| Formula | Symmetry | Theory | Result |
|---|---|---|---|
| LaPt3Zn2 | P6/mmm | DFT-r2SCAN | Im ε_inter at ħω = 0.5 eV 65; Im ε_inter at ħω = 0.75 eV 62; Im ε_inter at ħω = 1 eV 33; Im ε_inter at ħω = 1.25 eV 18; Im ε_inter at ħω = 1.5 eV 17; Im ε_inter at ħω = 2 eV 18 |
| hexagonal HfTe2 | P63mc | r2SCAN+rVV10 | C11 79.4 GPa; C12 15.8 GPa; C13 9.2 GPa; C33 34.2 GPa; C44 8.1 GPa |